When the (11-20) surface of WC-type MoN (P-6m2) (7.2 Å film) is calculated with DFT (r2SCAN), the electronic density of states near the Fermi level (within about 0.2 eV) is 0.596 states/eV per atom.
When a sheet of Ba3CaBi4S8F4 is calculated with DFT (r2SCAN), the calculated energy gap is 0.80 eV.
We ran DFT-PBEsol on a (100)-oriented Si3CGe2 surface (I-4m2) (3.6 Å thick layer) and found that its E_vac − E_VBM is 4.25 eV.
When a film, in (001) orientation, of hafnium oxide (roughly 8 angstroms thick) is calculated with DFT (r2SCAN), the electron affinity χ is 2.89 eV.
When a (11-20)-oriented ordered HgS0.5Te0.5 surface (R3m) (6.5 Å thick layer) is calculated with DFT (LDA), the γ_surf is 0.27 J/m2.
We ran PET-MAD-S 1.6 (machine-learned potential) on a neutral Ta vacancy in ZrTaC2 (P4/mmm) (32-atom cell, from the pure elements) and found that its energy of formation is 5.75 eV.
When tantalum phosphide (I41md) is calculated with PET-OMat-S (machine-learned potential), the cell volume per atom is 15.9 Å³ per atom.
We ran DFT (LDA) on a neutral tungsten vacancy (VW) in WMoSe3Te (P3m1) (24-atom cell, μ_i = μ_i(pure element)) (remark: doubtful: it includes the strain energy of another functional's geometry) and found that its energy of formation is 3.42 eV.
When a neutral tellurium vacancy (VTe) in ordered NbS1.5Te0.5 (P3m1) (24 atoms/cell) is calculated with PBE+D3(BJ) (remark: doubtful), the electronic density of states near the Fermi level (within about 0.4 eV) is 0.570 states/eV per atom.
We ran PET-OMat-S (machine-learned potential) on AuIn4 (C2/m) and found that its bulk elastic modulus is 36 GPa.
When a neutral aluminum vacancy (VAl) (site 1 of 3) in ordered Ga0.5Al1.5O3 (R3) (40-atom cell, μ_i = μ_i(pure element)) is calculated with MACE-MPA-0 (machine-learned potential), the energy of formation is 11.93 eV.
When CdZn5S3Se3 (P3m1) is calculated with MACE-MPA-0+D3(BJ) (machine-learned potential), the stiffness matrix element C44 is 20.22 GPa and the ν_VRH is 0.335.
We ran DFT (LDA) on a sulfur dopant on a nitrogen site (SN) in osbornite (titanium nitride) (site fraction 1/16) and found that its electronic density of states near the Fermi level (within about 0.4 eV) is 0.421 states/eV per atom.
We ran DFT-PBEsol on a neutral platinum vacancy (VPt) in L12 Pt3Pb (32 atoms/cell) and found that its electronic density of states near the Fermi level (within about 0.4 eV) is 0.338 states/eV per atom.
We ran DFT-PBE on a lutetium dopant on a zirconium site (LuZr) (site 1 of 2) in a sheet of HfZr2TaS8 (site fraction 1/4) and found that its vacuum work function is 5.33 eV.
We ran PW91 on a (001) film of TiAl2 (about 12 Å thick, with Ga for the outermost Al) and found that its electronic density of states near the Fermi level (within about 0.2 eV) is 0.471 states/eV per atom.
We ran DFT-PBE on a neutral Al vacancy in Na3AlP2 (C2/c) (24-atom cell) and found that its calculated width of the largest electronic gap close to E_F is 1.039 eV and its calculated highest occupied to lowest unoccupied eigenvalue gap is 0.000 eV.
When a (11-20)-oriented vanadium monoselenide surface (P63/mmc) (3.6 Å thick layer) is calculated with DFT-PBE (remark: not the ground state), the vacuum work function is 4.48 eV.
We ran PET-OMat-S+D3(BJ) (machine-learned potential) on a sheet of WSTe (P63mc) (2 layers) and found that its cleavage energy is 0.65 J/m2.
When a (111)-oriented cobalt surface (Fm-3m) (12.2 Å thick layer) is calculated with DFT-PBE, the electronic density of states near the Fermi level (within about 0.2 eV) is 0.982 states/eV per atom, the degree of spin polarisation around E_F is -69.61 % and the maximum spin magnetic moment on a single atom is 1.725 μ_B.
When a neutral phosphorus vacancy (VP) (next to 3 Al and 1 Ga) in ordered Ga0.2Al0.8P (Imm2) (30 atoms/cell) is calculated with DFT (LDA) (remark: doubtful: the moment doesn't fit the electron count, so bands are partly filled on this k-mesh), the total spin magnetic moment of the cell is 0.886 μ_B and the maximum spin magnetic moment on a single atom is 0.214 μ_B.
When a nanosheet of hexagonal molybdenum ditelluride (1 layer thick) is calculated with rev-vdW-DF2, the average electron effective mass is 0.58 m₀.
We ran DFT-PBEsol on a (10-10)-oriented VTaC2 surface (R-3m) (5.3 Å thick layer) and found that its electronic density of states near the Fermi level (within about 0.2 eV) is 0.493 states/eV per atom.
We ran PBEsol+D3(BJ) on a film, in (100) orientation, of lanthanum gallate (roughly 8 angstroms thick) and found that its E_vac − E_VBM is 6.14 eV.